DFT (PBEsol) gives rhombohedral LaGaO3 (R-3c) (-0.75% biaxial strain in the (0001) plane) an energy relative to the unstrained structure of 1.701 meV atom⁻¹ and an average in-plane stress (tensile positive) of -2.835 GPa.
DFT (r2SCAN) gives Sr2PdO3 (Immm) (+2% strain applied along the [001] axis) an energy relative to the unstrained structure of 3.984 meV atom⁻¹ and a uniaxial stress (tension positive) of 4.241 GPa.
PET-OMat-S (machine-learned potential) gives Fe4Ni (Fmmm) (-1% biaxial strain parallel to (001)) an energy relative to the unstrained structure of 2.126 meV atom⁻¹ and an average in-plane stress (tensile positive) of -3.048 GPa.
GFN1-xTB (tight binding) gives Sn3Ge8Si3 (Cm) (+0.75% strain applied along the [001] axis) an energy relative to the unstrained structure of 0.340 meV atom⁻¹ and a uniaxial stress (tension positive) of 0.471 GPa.